DFT results

Q: What does rev-vdW-DF2 give for Na₂BrCl (P4/mmm)?
A: The energy relative to the composition-weighted average of NaCl and NaBr in their Fm3̄m forms is 12.52 meV per atom.